Calculated properties

Ge$_{3}$TiO$_{8}$ [Immm] (fixed Ge$_{3}$SiO$_{8}$ cell) was studied in GGA-PBEsol, where its directionally averaged hole effective mass (harmonic mean) equals 1.341 m₀. Within SevenNet-l3i5 (machine-learned potential), HfZr2Ti2N5 [R-3m] is found to have a K$_{0}$ of 243 GPa. Fe$_{2}$CoNiB$_{4}$ [Pm] was studied in GGA-PBEsol, where its average DOS within approximately ±0.2 eV of the Fermi level equals 0.516 states/eV per atom, its spin polarization ratio near the Fermi energy equals -60.81 % and its maximum spin magnetic moment on a single atom equals 0.570 Bohr magnetons. Within r²SCAN, MgFeAs$_{2}$O$_{7}$ [C2] is found to have a total magnetic moment per atom of 0.36 μ_B/atom.